Computed values

Within HSE06, CsLaS2 in P63/mmc is found to have an E_form of -2.08 eV per atom. Rb2CaSe2O8 in R-3m (-2.25% isotropic strain within the (0001) plane) was studied in PBEsol, where its electron effective mass m* equals 0.50 m_0. Ni2AuIn2 in P3m1 was studied in HSE06, where its atomic volume equals 16.9 A^3/atom. C14H6Br2O2 in P-1 (at 2 GPa) was studied in GW (G₀W₀@PBEsol), where its theoretical lowest direct band-gap energy E_dir equals 2.648 eV. MnCr3Ga4 in P4/mmm was studied in PET-OMat-S (machine-learned potential), where its C44 equals 68.25 GPa and its Poisson's ratio (Voigt–Reuss–Hill average) equals 0.392. Within PBEsol, HfNi6Al in Amm2 (at the lattice parameters of HfPd6Al) is found to have a N(E) within ~0.4 eV of EF of 1.235 states/eV per atom, a spin polarization around the Fermi energy of -11.35 % and a largest local spin magnetic moment μ_spin of 0.137 μB. K2TeI6 (potassium hexaiodotellurate) in I4/m (at the lattice parameters of K2TeAt6) was studied in r2SCAN, where its orientationally averaged effective hole mass (harmonic average) equals 0.899 m_0. Mn2ZnC in R-3m was studied in PBEsol, where its atomic volume equals 10.7 A^3/atom. In2Al2Ga2Te5Se in Cm (uniaxially strained by +4.5% along [010]) was studied in LDA, where its theoretical lowest direct band-gap energy E_dir equals 0.533 eV. Mn3CoFe6Ni6 in I4mm (uniaxially strained by -1.5% along [001]) was studied in r2SCAN, where its N(E) within ~0.4 eV of EF equals 0.668 states/eV per atom, its spin polarization around the Fermi energy equals -52.31 % and its largest local spin magnetic moment μ_spin equals 3.607 μB. Eu2Pt6Si in C2/m was studied in HSE06, where its N(E) within ~0.2 eV of EF equals 0.494 states/eV per atom, its spin polarization around the Fermi energy equals 52.70 % and its largest local spin magnetic moment μ_spin equals 6.833 μB. Within r2SCAN, Ni3CuAl6 in P3m1 (+1.5% shear strain between [1-100] and [0001]) is found to have a N(E) within ~0.2 eV of EF of 0.223 states/eV per atom, a strain energy per atom of 0.927 meV per atom and a τ_shear of 1.444 GPa. Hf3CdC2 in P63/mmc (+0.8% isotropic strain within the (11-20) plane) was studied in r2SCAN, where its strain perpendicular to the (11-20) plane equals -0.371 %. Within HSE06, CsKCa2P2 in P4mm is found to have a density of 2.604 g/cm³, an average nearest-neighbor distance ⟨dNN⟩ of 3.086 Å, a length of lattice vector a of 5.061 Å, a unit cell dimension c of 7.820 Å and an average of the 4 shortest interatomic distances from the P site of 2.895 Å. Within r2SCAN, Ti2Ag5 in R-3m is found to have an E_form of 0.02 eV per atom. TiPdSi2 in P4/mmm was studied in r2SCAN, where its N(E) within ~0.2 eV of EF equals 0.446 states/eV per atom and its mean magnitude of the group velocity on the Fermi surface equals 4.621 10⁵ m/s. BaAg2AlSe4 in I-42m (at the lattice parameters of BaAg2InSe4) was studied in r2SCAN+SOC, where its theoretical band gap equals 0.00 eV. Within PET-OMat-S (machine-learned potential), RbCN in R3m is found to have a frequency of the lowest Γ-point optical mode (negative values denote imaginary frequencies) of 88.18 cm^-1. Within HISS, Ta5Mo3 in P4/mmm is found to have a theoretical band gap of 0.00 eV. Nb8Au in I4/mmm was studied in GFN1-xTB (tight binding), where its atomic volume equals 18.0 A^3/atom. Within PBEsol, Mg2SnSe4 in I-42m is found to have an elastic Debye temperature θD of 178.5 K. CoPt3Ni4 in C2/m was studied in r2SCAN, where its net magnetic moment μ equals 0.76 μB per atom. C3H9ClSi in P21/m ([001]–[010] shear strain: +3.6%) was studied in HSE06+D3, where its theoretical lowest direct band-gap energy E_dir equals 7.235 eV, its strain energy per atom equals 0.132 meV per atom and its τ_shear equals 0.129 GPa. Within PBEsol+DMFT, Fe2CoPdNi4 in P4/mmm is found to have a max. long-lived d moment (PM state) of 2.636 μB and a maximum instantaneous local moment of a d shell of 2.814 μB. FePt2Ni in P4/mmm (+1.5% biaxial strain in the (001) plane, other dimensions held) was studied in PBEsol, where its N(E) within ~0.2 eV of EF equals 0.880 states/eV per atom, its mean magnitude of the group velocity on the Fermi surface equals 3.226 10⁵ m/s, its spin polarization around the Fermi energy equals -56.10 %, its largest local spin magnetic moment μ_spin equals 3.214 μB, its strain energy per atom equals 9.916 meV per atom and its average of the two in-plane principal stresses (tension taken as positive) equals 7.643 GPa. AgCuFe2O4 in P-6m2 was studied in SevenNet-l3i5 (machine-learned potential) (remark: without LO-TO splitting), where its ω_max(Γ) equals 653 cm^-1. ZrPt2Cu in I4/mmm was studied in SevenNet-0 (machine-learned potential), where its E_form equals -0.80 eV per atom. Within PET-OMat-S (machine-learned potential), Ga4Al2P3As3 in Pm is found to have an E_form of -0.43 eV per atom. Cd3MgS2Te2 in R3m was studied in r2SCAN, where its atomic volume equals 29.6 A^3/atom. Hf2Ti2In in Pmmm (+2% isotropic strain within the (001) plane) was studied in LDA, where its N(E) within ~0.2 eV of EF equals 1.105 states/eV per atom. RuTiTaO6 in P42nm (-0.5% isotropic strain within the (001) plane) was studied in PBEsol, where its N(E) within ~0.4 eV of EF equals 0.342 states/eV per atom, its spin polarization around the Fermi energy equals -47.78 %, its largest local spin magnetic moment μ_spin equals 0.738 μB, its strain energy per atom equals 0.707 meV per atom and its average of the two in-plane principal stresses (tension taken as positive) equals -1.815 GPa. Within HSE06, Ga3In4As4Sb3 in R3m (+1% isotropic strain within the (0001) plane) is found to have a theoretical lowest direct band-gap energy E_dir of 0.344 eV.